Task: estimate the DFT (r2SCAN) result for YInN2 (space group P4/mmm).
Answer: DOS at EF 0.004 states/eV per atom

Task: estimate the DFT (r2SCAN) result for CoMn3Te4 (space group C2/m).
Answer: DOS at EF 0.537 states/eV per atom, near-EF spin polarization 39.89 % and largest atomic spin magnetic moment 4.162 μB

Q: What does DFT-PBEsol give for TaWCN (space group Cm) (+4.5% axial strain along [010] at fixed cross-section)?
A: The DOS at EF is 0.103 states/eV per atom, the strain energy Es is 41.21 meV per atom and the σ_uniaxial (tensile > 0) is 26.54 GPa.

Task: estimate the DFT (r2SCAN) result for PbRu2SnO6 (space group P4/mmm) (remark: doubtful).
Answer: DOS at EF 0.279 states/eV per atom and largest atomic spin magnetic moment 1.083 μB

Task: estimate the DFT (r2SCAN) result for W2AlN (space group P63/mmc).
Answer: DOS at EF 0.407 states/eV per atom

Q: What does DFT (r2SCAN) give for Gd3CeO4 (space group Amm2) (at 15 GPa)?
A: The DOS at EF is 0.630 states/eV per atom, the near-EF spin polarization is 71.87 % and the largest atomic spin magnetic moment is 6.980 μB.

Q: What does DFT (LDA) give for NbMoS4 (space group P-6m2) (+3% biaxial strain in the (0001) plane)?
A: The DOS at EF is 0.469 states/eV per atom, the strain energy Es is 25.18 meV per atom and the average in-plane stress (σxx + σyy)/2 (tensile > 0) is 7.393 GPa.

Task: estimate the TPSS result for LuAuSn (space group P63mc) (pressurized to 3 GPa).
Answer: DOS at EF 0.153 states/eV per atom